An O atom (of a hydroxyl; neighbours Zn at 1.90 Å (which has 4 O), In at 2.15 Å (5 O); H at 0.989 Å; 0.99 Å from the defect) at interstitial H (charge -1; as a hydroxyl; nearest metals Zn at 2.6 Å, In at 2.8 Å, In at 2.8 Å, Zn at 2.9 Å and Zn at 3.1 Å) in amorphous InGaZnO4 of low density (4.75 g/cm³) was studied in r2SCAN (remark: such values missed their lab check; a learned potential made the glass; it may ionize in a larger cell; metals trap two of the electrons, and in HSE06 such forms are almost never as stable as charge +1; the sign means little, as η is near 1), where its ¹⁷O quadrupole coupling C_Q (eQV_zz/h) equals 5.34 MHz and its asymmetry parameter η of the electric field gradient tensor equals 0.92.